DFT results

When a two-dimensional crystal of CoCl2 is calculated with PBE, the ionization potential (IP) is 6.30 eV.
We ran LDA on HfZrVTe6 (#156) (uniaxial strain ∥ [1-100]: +1.5%) and found that its magnetic moment is 0.13 μ_B/atom.
We ran PBEsol on TiCrO3 (#148) and found that its E_f is -2.51 eV/atom.
We ran GFN1-xTB (tight binding) on WMoS4 (#187) (remark: doubtful: it relaxed to a cell whose proportions differ from the given one's by over 8%) and found that its cell volume per atom is 17.3 Å^3/atom.
We ran MS2 on LaYAl2O6 (#123) and found that its calculated lowest direct bandgap is 3.817 eV.
When tetragonal BiOCl (#129) is calculated with PBE+D3(BJ) (remark: without LO-TO splitting), the highest phonon wavenumber at q = 0 (without LO–TO splitting) is 466 cm-1.
When MgCd3S2Se2 (#8) is calculated with PW91, the cell volume per atom is 27.2 Å^3/atom.
We ran SCAN on ScGa2PO7 (#8) and found that its calculated lowest direct bandgap is 4.798 eV.
We ran PBEsol on Hf3ZrN4 (#15) and found that its calculated energy gap is 0.00 eV.
We ran PBEsol on TiWSi4 (#22) and found that its distance from Ti to its farthest first-shell neighbor is 3.180 Å.
When a two-dimensional crystal of ScInSe2Te (in the ScAsSe2Te lattice) is calculated with LDA (remark: doubtful), the work function is 5.51 eV.
When InGaTe2 (I222) is calculated with SevenNet-l3i5 (machine-learned potential), the cell volume per atom is 31.4 Å^3/atom.